DFT results

r2SCAN+rVV10 run on 5-atom molybdenum cluster on the (111) surface of rhodium, putative global minimum, unreacted with the surface (remark: this method missed its lab check; the slab's magnetism may be an artefact) finished: energy gain per atom on clustering of isolated adatoms (positive if clustering is favourable) = 0.43 eV, formation energy per atom relative to the bulk metal = 1.04 eV, per-atom atomization energy of the supported cluster, to free atoms and the bare surface = 4.95 eV, reaction energy for dissociation into adsorbed fragments of 3 and 2 atoms = 1.10 eV
harmonic transition-state theory on optB88-vdW//rev-vdW-DF2 run on SiHI* → SiH* + I* on Co/Si-terminated CoSi(100) (remark: the same calculation in rev-vdW-DF2 missed its lab check on barriers) finished: log10(k_rev/s⁻¹) at 300 °C, per site at unit coverages = 11.7
r2SCAN run on amorphous In-Ga-Zn-O (In:Ga:Zn = 1:3:2), O atom (bonded to 1 Ga and 2 Zn; 3.14 Å from the defect) at interstitial H (charge -1; as H on metal; nearest metals Zn at 1.7 Å, In at 1.8 Å, Ga at 2.8 Å, In at 3.2 Å and Zn at 3.2 Å) (remark: such values missed their lab check; a learned potential made the glass; the structure isn't a minimum in HSE06; usually not the lowest form at this charge) finished: ¹⁷O quadrupolar coupling constant C_Q = 4.83 MHz, EFG asymmetry parameter η = 0.73
r2SCAN+rVV10 run on Ruddlesden-Popper Ba2TiO4, (001) film at 0% biaxial strain, space group Fmm2 (remark: not checked against measurements) finished: effective coordination number of Ti = 5.8, maximum displacement d_max of Ti from its ideal site = 0.09 Å, maximum displacement d_max of O from its ideal site = 0.08 Å
HSE06 at r2SCAN's lattice run on Si, substitutional nitrogen dopant next to a substitutional tin dopant, charge 0, C3v symmetry, local vibrational mode: the only one, 2-fold degenerate finished: harmonic frequency calculated in the 64-atom host supercell with one k-point = 614 cm⁻¹
PBEsol at r2SCAN's lattice run on AlN, boron replacing aluminum next to a hydrogen interstitial defect, charge -1, Cs symmetry, local vibrational mode: the 2nd highest of 5, a bend or wag of H across its bond to B finished: mode frequency (harmonic) = 1622 cm⁻¹
PBEsol ΔSCF on r2SCAN+rVV10 geometries run on clean TiN(100), surface Ti atom (bonded to 5 N, and to O of the adsorbate; 0.1 Å below the adsorbate-free surface's top heavy atom; one of 2 alike) beside intact adsorbed hexafluoroacetylacetone (enol), θ = 0.86 nm⁻² (remark: its lab check passed, but had no case like this; its calibration, in a metal, may not carry over; at best metastable, as a reacted form is lower) finished: Ti 2p3/2 BE (vs. EF, one-point calibration to experiment) = 454.97 eV
r2SCAN run on monoclinic ZrHfO4 (#7), carbon replacing oxygen next to carbon replacing oxygen, polar orthorhombic phase, alternating Hf and Zr (001) planes, +2 charge state, 3-fold coordinated O site, C1 symmetry finished: carbon–carbon bond distance in the defect centre = 1.250 Å, net integrated spin magnetization = 0 Bohr magnetons
LAK with a full core hole on r2SCAN geometries run on amorphous InGaZnO4, O atom (neighbours Ga at 1.80 Å (which has 4 O), Ga at 1.92 Å (5 O), In at 2.05 Å (6 O); 3.41 Å from the defect) at an O vacancy (charge +2; the missing O was bonded to 2 Ga and 1 Zn; nearest metals Ga at 2.3 Å, Zn at 2.6 Å, Ga at 3.0 Å, Ga at 3.4 Å and Zn at 3.4 Å), smeared by 1 eV, energy axis anchored to the peak position measured for ZnO (remark: not checked against measurements; a learned potential made the glass) finished: oxygen K-edge photoabsorption cross section at peak 1 of 2 = 1.01 Mb, O K-edge absorption cross section at the 2nd of 2 peaks = 1.05 Mb
PBE0-D3(BJ)//ωB97X-D3(BJ) run on gas-phase addition of SiH4 to WO2Cl2 to form W(SiH3O)(OH)Cl2 (remark: not checked against measurements; strong spin-orbit coupling is left out) finished: enthalpy of reaction at 298 K = 14.2 kJ/mol
r2SCAN+rVV10//PBE0-D3(BJ) run on gas-phase reaction Al(C2H5)2(EtCp) → Al(C2H5)2(CH3) + cyclo[C(CH2)CHCHCHCH] (remark: the same calculation in ωB97M-V missed its lab check on main-group barriers; a bond opens before this saddle, over an unknown barrier) finished: enthalpy barrier at 298 K for one step = 170.2 kJ/mol
RPBE//rev-vdW-DF2 run on CH3CH2OH* → CH3CH2O* + H* on EtCp-precovered Ru(0001) (1.9 EtCp/nm²), slab cell with a surface area of 1.59 nm² (remark: not checked against measurements) finished: ΔE_rxn (species adsorbed separately) = -0.88 eV
PBEsol run on Pca2₁ HfO2 with 6.25% Al on cation sites, compensated by vacancies on 1.56% of O sites, film constrained in plane to the (001) net of the polar phase, biaxially strained by +1%, own lowest-energy orientation, alloy modeled by one Hf30Al2O63 SQS (remark: not checked against measurements) finished: shortest lattice parameter of the pseudocubic cell = 4.976 Å, bpc (apc ≤ bpc ≤ cpc) = 5.048 Å, largest of the three pseudocubic cell lengths = 5.271 Å
CCSD(T)//ωB97X-D3(BJ) run on loss of F⁻ from BrF4 on gas-phase electron attachment to leave neutral BrF3 (remark: not checked against measurements) finished: thermodynamic threshold energy at 0 K = -2.35 eV
r2SCAN+rVV10 run on WF6 on the bare tungsten (110) surface, adsorbed as the whole molecule, 0.88 per square nanometre (remark: at best metastable, as a reacted form is lower in r2SCAN+rVV10) finished: shortest adsorbate–surface F–W distance = 2.10 Å, largest W-F bond length change upon adsorption = 0.216 Å
HSE06 on r2SCAN geometries run on amorphous In-Ga-Zn-O (In:Ga:Zn = 3:1:1), In atom (bonded to 6 O; 3.94 Å from the defect) at interstitial H (charge -1; as a hydroxyl; nearest metals Ga at 2.4 Å, Zn at 2.7 Å, Ga at 2.8 Å, Zn at 2.8 Å and Zn at 3.0 Å) (remark: such values missed their lab check, which had only other elements; a learned potential made the glass; it may ionize in a larger cell; metals trap two of the electrons, and in HSE06 such forms are almost never as stable as charge +1; includes a lasting rearrangement of the glass) finished: nuclear quadrupole interaction constant C_Q(¹¹⁵In) = 128 MHz